When CdCu3Th8 [P422] is calculated with r²SCAN+SOC (remark: doubtful: it includes the strain energy of another functional's geometry), the mixing energy relative to Th2Cu and Th2Cd in the I4/mcm structure is 20.68 meV per atom.